## BaMgMo3O8 (P63mc)
r²SCAN+U results
theoretical smallest valence-to-conduction band separation at the same k-point: 1.63 eV

## BaGe<sub>2</sub>Te<sub>5</sub> (P1)
r²SCAN+rVV10 results
net magnetization: 0.00 Bohr magnetons per atom